DFT results

ordered Ga<sub>0.8</sub>Al<sub>0.2</sub>P (Cm), +2% biaxial strain in (001), no Poisson relaxation | WC | calculated smallest direct gap 1.382 eV
Al8Se7S (Pm) | DFT-LDA | calculated smallest direct gap 1.049 eV